## BaV10O17 (space group C2/c)
r2SCAN+U results
bulk modulus K: 176 GPa

## trigonal Sc3Ag6LaKSbO12(11-20) surface (space group P312)
r2SCAN results
ionization energy: 5.2 eV

## rhombohedral RhOSe (space group R-3m)
r2SCAN+rVV10 results
formation enthalpy: -0.5 eV per atom

## cubic BeCo2Ti(110) surface (space group Fm-3m), without spin polarization
r2SCAN results
E_vac − E_F: 4.5 eV

## cubic Cu7P (space group Fm-3m), without spin polarization
r2SCAN+rVV10 results
mean atomic volume: 11 Å³/atom

## Ta3Sb4 (space group I-43d)
r2SCAN+rVV10 results
net spin moment: 0.0 μB per atom

## monoclinic CaNF (space group C2/m)
r2SCAN results
calculated density: 2.85 g/cm³
energy above the convex hull of competing phases: 93 meV atom⁻¹
E_coh: 4.94 eV per atom

## triclinic Cu2P2O7 (space group P-1)
r2SCAN+rVV10 results
calculated density: 4.20 g/cm³
energy above the convex hull of competing phases: 10 meV atom⁻¹
E_coh: 5.05 eV per atom
expt.: Cu2P2O7 (C2/c): density 4.15 g/cm³

## rock-salt ZrC (space group Fm-3m)
r2SCAN results
calculated bandgap energy: 0.0 eV

## trigonal SnSrGe (space group P-3m1)
r2SCAN+rVV10 results
net spin moment: 0.0 μB per atom

## K2NaMnH6 (space group Fm-3m)
r2SCAN results
calculated bandgap energy: 0.0 eV

## triclinic LiSi3BO8 (space group P-1)
r2SCAN results
net spin moment: 0.0 μB per atom